Simulation summary

compound	space group	case	functional	remark	result
InAl₃As₄ (indium aluminum arsenide)	#215	Cu-on-Al substitution, ordered alloy	r²SCAN	this charge state isn't settled	Cu–As nearest-neighbour bond length for charge 0 2.40 Å; off-centre displacement of the Cu atom at charge 0 0.03 Å
bare NiSi(010), in the setting Pnma, whose b is the shortest axis	-	surface Si atom (bonded to 4 Ni and Si, and to C of the adsorbate; level with the adsorbate-free surface's top heavy atom) beside intact adsorbed Ru(EtCp)2, coverage 0.44 per nm²	RPBE ΔSCF on r2SCAN+rVV10 geometries	its lab check passed, but had no case like this; the thin slab distorts; the surface is metastable, as it has a lower form; partly dissociated, with a bond stretched by over 18%	Si 2p3/2 core-level binding energy (CLBE, Fermi-level reference, aligned to one measured peak) 99.53 eV; Si 2p3/2 binding energy shift relative to the substrate peak -0.15 eV